## CdAuSeCl [C2/m]
HSE06 results
theoretical smallest direct gap: 1.75 eV

## KI2O5F [Pc]
r2SCAN+rVV10 results
theoretical smallest direct gap: 3.48 eV